Crystal; Symmetry; System; Functional; Cell volume per atom [Å³/atom]
monoclinic P₂TeO₈; C2/m, monoclinic; -; MACE-MPA-0+D3(BJ) (machine-learned potential); 12.7
PbCd4S4Se; I-4m2; +1.5% biaxial strain in the (100) plane; LDA; 26.8